Compound & Case & Theory & Shortest bond from adsorbate O to surface Ru [Å] & Longest C-H bond length within the adsorbate [Å] & C-O bond length within the adsorbate [Å] & O-H bond length within the adsorbate [Å] \\
\hline
CH$_{3}$OH adsorbed on O-precovered Ru(0001) with 5.9 O atoms per nm² & 1.02 nm² surface supercell & rev-vdW-DF2 & 2.23 & 1.10 & 1.45 & 0.98 \\